CCSD(T)//ωB97X-D3(BJ) gives the gas-phase dissociative electron attachment e⁻ + AsH(SiH3) → As(SiH3) + H⁻ (remark: not checked against measurements) a thermochemical threshold energy at 0 K of 2.17 eV.
r²SCAN-D4//ωB97X-D3(BJ) gives the gas-phase dissociative ionization e⁻ + SiMe3Cl → SiMe2Cl⁺ + CH3 + 2 e⁻ (remark: not checked against measurements) a thermochemical threshold energy at 0 K of 10.44 eV.
ωB97M-V//ωB97X-D3(BJ) gives the gas-phase ion-pair formation e⁻ + SnH2(py) → SnH2⁻ + pyridine⁺ + e⁻ (py: pyridine) (remark: not checked against measurements) a thermochemical threshold energy at 0 K of 8.89 eV.
ωB97M-V//ωB97X-D3(BJ) gives the gas-phase electron-impact dissociative ionization MoCl3Br + e⁻ → Br⁺ + MoCl3 + 2e⁻ (remark: not checked against measurements) a thermochemical threshold energy at 0 K of 14.32 eV.
CCSD(T)//ωB97X-D3(BJ) gives the gas-phase dissociative electron attachment e⁻ + SnMe3(SiH3) → SnMe2(SiH3) + CH3⁻ (remark: not checked against measurements) a thermochemical threshold energy at 0 K of 2.87 eV.
PBE0-D3(BJ)//ωB97X-D3(BJ) gives the Cl⁺ + Pb + 2e⁻ channel in the electron ionization of gas-phase PbCl (remark: not checked against measurements; an atom's spin-orbit lowering may be too small) a thermochemical threshold energy at 0 K of 16.28 eV.
ωB97M-V//ωB97X-D3(BJ) predicts that the gas-phase dissociative ionization e⁻ + YCl3(NCMe) → YCl2(NCMe) + Cl⁺ + 2 e⁻ (NCMe: acetonitrile) (remark: not checked against measurements) has a thermochemical threshold energy at 0 K of 18.21 eV.
B2GP-PLYP-D3(BJ)//ωB97X-D3(BJ) gives the SiCl2⁺ + I + 2e⁻ channel in electron ionization of gaseous SiCl2I (remark: not checked against measurements) a thermochemical threshold energy at 0 K of 10.95 eV.